Simulation summary

CuNi/a-ZrO₂ interface by DFT-r2SCAN (remark: a learned potential made the glass; this method failed a lab check: effective work function on HfO₂) => effective work function 4.288 eV
Pt(111) deposited on tugarinovite-type WO₂(100) by r2SCAN+rVV10 (remark: this method failed its lab check) => reversible work per unit area to separate the interface into two free surfaces 2.01 J/m^2, work of adhesion W_ad (at most 2γ_metal) 2.01 J/m^2, θ_c 92 degrees